| formula | case | functional | remark | quadrupole coupling C_Q of ¹⁷O [MHz] |
|---|---|---|---|---|
| non-crystalline InGaZnO4 formed by cooling at 270 kelvin per picosecond | O atom (bonded to 1 In, 1 Ga and 1 Zn at 1.82 to 2.04 Å), defect-free, quenched sample 6 | r2SCAN with semicore states | such values missed their lab check; a learned potential made the glass | 5.24 |